Computed values

At the DFT-LDA level, the BaInTeO6(11-20) surface (space group P312, trigonal) (10.9 Å film) (remark: doubtful: it includes the strain energy of another functional's geometry) shows a surface formation energy of 1.10 J/m^2.
According to EAM (force field), the Ta3Mo4(101) surface (space group I4/mmm, tetragonal) (9.5 Å film) has a surface formation energy of 2.51 J/m^2.